Calculated properties

| Compound | Space group | Case | Functional | E_surf [J/m^2] |
|---|---|---|---|---|
| In2AlNAs2 | P3m1 | (11-20) face, 7.9 Å thin film | DFT-r2SCAN | 0.52 |